crystal  case  functional  La partial atomic charge (Hirshfeld) [e]  Hirshfeld charge on the terminal H atom bonded to the central La [e]  stockholder (Hirshfeld) charge on each ethoxo ligand [e]  Hirshfeld Nα − Nβ for the La atom  Hirshfeld spin on the terminal H bound directly to the central La  Hirshfeld spin population on each ethoxo ligand
gaseous LaH(OEt)2⁻  doublet, anion of: diethoxohydridolanthanum  ωB97X-D3(BJ)  0.15  -0.33  -0.41  0.95  0.01  0.02